{"formula": "willemite-II silicon nitride", "sg": "I-43d", "case": "neutral N vacancy, calculated in a cell of 28 atoms", "xc": "GGA-PBEsol", "mean outward NN displacement Δr around the defect [Å]": -0.063, "max. displacement of host atoms [Å]": 0.079}
{"formula": "Ti2SiGe", "sg": "Pmmm", "case": "neutral Ge vacancy, 32-atom cell", "xc": "GGA-PBE", "mean outward NN displacement Δr around the defect [Å]": -0.042, "max. displacement of host atoms [Å]": 0.096}
{"formula": "tetragonal Sr2ZrSnO6", "sg": "I4/m", "case": "neutral Sr antisite on the Zr site, calculated in a cell of 40 atoms", "xc": "GGA-PBE", "mean outward NN displacement Δr around the defect [Å]": 0.206, "max. displacement of host atoms [Å]": 0.318}
{"formula": "tetragonal ordered Hf0.2Zr0.8O2", "sg": "I4/m", "case": "neutral O vacancy (next to 4 Zr), calculated in a cell of 45 atoms", "xc": "GGA-PBE", "mean outward NN displacement Δr around the defect [Å]": 0.183, "max. displacement of host atoms [Å]": 0.496}
{"formula": "monoclinic Lu2TaNbO8", "sg": "P2", "case": "neutral Ta antisite on the Lu site (site 1 of 2), calculated in a cell of 24 atoms", "xc": "GGA-PBE", "mean outward NN displacement Δr around the defect [Å]": -0.071, "max. displacement of host atoms [Å]": 0.364}
{"formula": "tetragonal LiTiO2", "sg": "I4_1/amd", "case": "neutral Li vacancy, calculated in a cell of 32 atoms", "xc": "GGA-PBE", "mean outward NN displacement Δr around the defect [Å]": 0.050, "max. displacement of host atoms [Å]": 0.072}
{"formula": "Mg7ZnO8", "sg": "Cmmm", "case": "neutral Mg vacancy (site 1 of 3), 32-atom cell", "xc": "LDA", "mean outward NN displacement Δr around the defect [Å]": 0.117, "max. displacement of host atoms [Å]": 0.130}
{"formula": "WMoSeTe3", "sg": "P3m1", "case": "neutral W-on-Mo antisite, 24-atom cell", "xc": "rev-vdW-DF2", "mean outward NN displacement Δr around the defect [Å]": 0.000, "max. displacement of host atoms [Å]": 0.010}